DFT results

According to r²SCAN+rVV10, W substitutional at the Hf site of freestanding single-layer 1T-HfSe₂ (remark: such values missed their lab check) has a (−1/0) level relative to the valence band maximum of 0.46 eV, a (−1/0) level's depth below the conduction band minimum of 0.50 eV and a charge-state transition energy E(0/-1) on the absolute vacuum scale of -5.44 eV.

According to DD-r²SCAN, a Na-on-Al substitution in corundum (Al₂O₃) (ground-state structure at each charge state q) (remark: not checked against measurements) has a (−2/−1) level relative to the valence band maximum of 2.54 eV, a linear pressure coefficient of ε(-1/-2) − E_VBM of 3 meV/GPa and a pressure coefficient of EC − ε(-1/-2) of 47 meV/GPa.